* H atom in an interstitial position near the boundary between orthorhombic Hf0.5Zr0.5O2(100) and amorphous SiO2, 6.4 Å from interface 1 in a-SiO2, bonded to 1 O for q = +1 and to 1 Si for q = -1: HISS (remark: one site in one model; shallow levels aren't counted; its depth differs with its charge) stable charge with the Fermi level at the VBM of orthorhombic Hf0.5Zr0.5O2 1 e, stable charge with the Fermi level at the CBM of orthorhombic Hf0.5Zr0.5O2 -1 e